According to DD-PBE0 on HSE06 geometries, a Se substitutional next to an Al substitutional (SeSi–AlSi) in Si-I (charge 0, spin 1/2, about C3v symmetry, nucleus: Si with 4 Si at 2.36 Å, 4.5 Å from the atom with the most spin, mean of 3 alike) (remark: probably depends on the cell's size; the isotropic part lacks core polarization) has an isotropic ²⁹Si hyperfine coupling a of -9.42 MHz and an axial ²⁹Si hyperfine coupling b (A∥ = a + 2b) of 0.05 MHz.